- monoclinic ordered Mg0.2Cd0.8Se0.4Te0.6 (Cm), Va_Cd^{0} (next to 4 Te), 30-atom cell: r2SCAN (remark: doubtful: the moment doesn't fit the electron count, so bands are partly filled on this k-mesh) total magnetic moment per cell 0.737 μ_B, highest spin moment of any atom 0.117 μ_B
- trigonal ordered W0.5Mo0.5AsBr (P3m1), Va_As^{0} (next to 3 Mo), 24-atom cell: r²SCAN+D3(BJ) (remark: doubtful: the moment doesn't fit the electron count, so bands are partly filled on this k-mesh) total magnetic moment per cell 1.126 μ_B, highest spin moment of any atom 0.406 μ_B
- monoclinic CsCOF3 (P21/c), Al_C, 12.5% Al: BEEF-vdW total magnetic moment per cell 1 μ_B, highest spin moment of any atom 0.721 μ_B
- Ga3AlN4 (R3m), neutral Ga vacancy (site 2 of 3), 32-atom cell: TASK total magnetic moment per cell 3 μ_B, highest spin moment of any atom 0.624 μ_B
- tetragonal TaCs2OCl5 (I4mm), Va_Cl^{0} (site 2 of 2), 36-atom cell: SOGGA11 (remark: doubtful: the moment doesn't fit the electron count, so bands are partly filled on this k-mesh) total magnetic moment per cell 0.500 μ_B, highest spin moment of any atom 0.367 μ_B
- cubic UCs2Br6 (Fm-3m), Ta_U, 1 in 4: PBEsol+SOC (remark: doubtful) total magnetic moment per cell 4.944 μ_B, highest spin moment of any atom 1.666 μ_B, magnitude of the largest atomic orbital magnetic moment 3.144 μ_B
- rhombohedral CuIrMg2O6 (R3), Ni_Cu, 1 in 4: HSEsol total magnetic moment per cell 1 μ_B, highest spin moment of any atom 1.613 μ_B
- Co2GeO4 (Fd-3m), neutral Co-on-Ge antisite, 28-atom cell: r2SCAN total magnetic moment per cell 29 μ_B, highest spin moment of any atom 2.806 μ_B